crystal & symmetry & theory & elastic tensor component C$_{44}$ [GPa] & Poisson's ratio (Voigt–Reuss–Hill average) & polycrystalline longitudinal sound velocity [km/s] & isotropic aggregate V$_S$ [km/s] & θ$_D$ from the mean sound velocity [K] \\
\hline
MnPd$_6$Sc & #123 & GGA-PBEsol & 98.12 & 0.326 & 5.057 & 2.570 & 349.1 \\
Ba$_3$Ga$_2$O$_6$ & #167 & SevenNet-0+D3(BJ) (machine-learned potential) & 13.75 & 0.328 & 3.933 & 1.991 & 252.3 \\